Cl6CsNiW (No. 51) | r2SCAN+U+rVV10 | largest atom-resolved magnetic moment 1.81 μB | spontaneous magnetization 0.00 T | energy of the lowest non-ferromagnetic order relative to the ferromagnetic state -181 meV per magnetic atom